First-principles data

- gas-phase DEA reaction MoO₂F + e⁻ → MoOF + O⁻: ωB97M-V//ωB97X-D3(BJ) (remark: not checked against measurements) thermodynamic threshold energy at 0 K 4.62 eV
- amorphous phase of MgSiO₃, reaction Si-O + HF → Si-F + H-O of one molecule with one Si-O bond, minimum over the sampled bonds of this type: rev-vdW-DF2 on r2SCAN+rVV10 geometries (remark: the same calculation in r2SCAN+rVV10 missed its lab check on reaction energies; a learned potential made the glass; the search is unsure in glasses with a metal) overall reaction energy from the free gas molecule and guest-free glass to the product (negative if downhill) -1.20 eV
- HCHO adsorbed on the clean Ru(0001) surface, non-dissociative adsorption, θ = 0.99 nm⁻²: r2SCAN+rVV10 shortest bond from adsorbate O to surface Ru 2.12 Å, shortest bond from adsorbate C to surface Ru 2.12 Å, largest Δd(C-O) on adsorption 0.207 Å, largest Δd(C-H) on adsorption -0.013 Å
- wurtzite GaN containing 33.3 at.% lanthanum relative to total cations, zero pressure, one Ga₃₂La₁₆N₄₈ SQS: PBEsol (remark: not checked against measurements) c-axis longitudinal speed of sound under open-circuit conditions 5.72 km/s
- LaLuO₃ with the perovskite structure, epitaxial (001) film, +3% in-plane biaxial strain, P21/m symmetry: r2SCAN+rVV10 (remark: not checked against measurements; 4f levels left out) O contribution to the valence band maximum 0.87, Lu contribution to the valence band maximum 0.08, La contribution to the valence band maximum 0.05, fraction of La character at the bottom of the conduction band 0.74, fraction of Lu character at the bottom of the conduction band 0.24
- substitutional H on an O site in amorphous indium gallium oxide (In/Ga = 1/1): HISS (remark: a learned potential made the glass; not checked against measurements; some of its traps are shallow in r2SCAN, and may ionise in a larger cell) site-to-site variation (standard deviation) of the +1/-1 defect level 0.38 eV, site-to-site variation (standard deviation) of the +1/-1 level, after any energetically favorable hop at each charge 0.34 eV
- Ir thermal ALD process IrH(PF₃)₄/O₂/NH₃ on Ir(111), doses: 10 Pa for 2 s then 100 Pa for 10 s then 100 Pa for 10 s, with 5 s purges: a mean-field microkinetic model on r2SCAN+rVV10//rev-vdW-DF2 (worse than guessing on published processes) (remark: this model missed its lab check; unlimited, CVD-like growth from an endless supply of gas) net growth per cycle of iridium at a deposition temperature of 100 °C 0.64 atoms/nm², net growth per cycle of iridium at a deposition temperature of 300 °C 0.59 atoms/nm²
- wurtzite ZnO containing 75 at.% magnesium relative to total cations, stress-free, Mg₃₆Zn₁₂O₄₈ SQS supercell, one configuration, monodomain: PBEsol (remark: not checked against measurements) piezoelectric coefficient e33 1.70 C/m2, piezoelectric coefficient e31 -0.67 C/m2, piezoelectric coefficient e15 -0.42 C/m2, e31,f -1.80 C/m2
- heavily doped Si (Fd-3m) with Al substituting for 0.463% of the host atoms (2.3×10²⁰ cm⁻³), regularly spaced neutral dopants, constrained to the pristine r2SCAN cell, no SO coupling: TASK on r2SCAN geometries (remark: the same calculation in HSE06 missed its lab check) computed ΔE_g (undoped host, same hole density, jellium background) 0.005 eV, optical effective mass m*_opt of the dopant-free host with as many holes and a uniform neutralizing background 0.305 m₀, unscreened plasma energy of the undoped host at the same hole concentration with a jellium background 1.02 eV
- reaction Rh(acac)(CO)2(g) + 3/4 chd(g) → Rh(s) + 5/4 C6H6(g) + 4 CO(g) + 11/4 H2(g), acac: acetylacetonate, chd: 1,3-cyclohexadiene: CCSD(T) with measured sublimation enthalpies reaction enthalpy ΔH at T = 298 K 2.30 eV
- initially bare bixbyite In2O3(111), after replacing 5.1 O per nm² by S, reaction O(surface) + 1/2 S2(g) → S(surface) + 1/2 O2(g), 1.78 nm² surface cell: r2SCAN+rVV10 (remark: not checked against measurements) integral reaction energy at this coverage, averaged from zero coverage 0.65 eV
- Ni(111) with adsorbed BCl₂: rev-vdW-DF2 shortest Cl–Ni bond length between adsorbate and surface 2.51 Å, shortest B–Ni bond length between adsorbate and surface 1.98 Å, d(Cl–B) in the adsorbate 1.84 Å